## La6 Rh1 Sn2 in P-62m
BLYP results
N(E) within ~0.2 eV of EF: 1.421 states/eV per atom

## P1 Sc1 Sr1 in P4/nmm, (100) facet, slab thickness = 22.9 Å
r²SCAN results
N(E) within ~0.2 eV of EF: 0.753 states/eV per atom